Calculated properties

beta-Si₃N₄, magnesium–hydrogen defect pair (Mg_{Si}–Hᵢ) by hybrid DFT (HSE06) => net spin moment (charge 0) 1 μB, net spin moment (charge -1) 0 μB, net spin moment (charge -3) 0 μB